* KAg2AsCl6 in R-3: PBEsol formation energy -0.85 eV/atom
* In3AlN2As2 in Pmm2: HSE06 (remark: doubtful: it includes the strain energy of another functional's geometry) formation energy -0.10 eV/atom